Simulation summary

monoclinic ordered GaSb0.25As0.75 (Cm, #8), -1.5% uniaxial strain along [001] by DFT (PBEsol) -> volume 23.9 Å3/atom
orthorhombic NiPdIn2 (Pmm2, #25) by DFT (r2SCAN) -> volume 16.3 Å3/atom